DFT results

We ran DFT (PBEsol) on V6Na3N11 (P4bm, No. 100) (under biaxial strain of +1.2% in the (100) plane) and found that its mean electron effective mass is 1.45 m_e.

When ThCN (C2/m, No. 12) (under biaxial strain of +1% in the (100) plane) is calculated with HSE06 hybrid DFT, the calculated smallest direct gap is 3.169 eV.

We ran DFT (PBEsol) on Ga3InAl2As6 (P31m, No. 157) (remark: without LO-TO splitting) and found that its highest zone-center phonon frequency is 361 cm-1.

We ran DFT (PBE) on LaCoP4 (Pbam) and found that its net magnetic moment is 0.00 μB/atom.